DFT results

Task: estimate the r²SCAN result for Cl_O in amorphous Ga-Zn oxide (Ga:Zn = 2:1) (remark: a learned potential made the glass; not checked against measurements).
Answer: standard deviation over sites of the Fermi level, counted upwards from the conduction band minimum, at which the ion takes two electrons and parts into a neutral O vacancy and a distant ion (charge +1) 0.37 eV